DFT results

Formula; Space group; Functional; r2SCAN orbital moment on the atom with the largest magnetic moment [Bohr magnetons]
orthorhombic MnCoSi; Pnma; r2SCAN with spin-orbit coupling in second variation; 0.013
tetragonal Mn3RhPt4; I4/mmm; r2SCAN with spin-orbit coupling in second variation; 0.023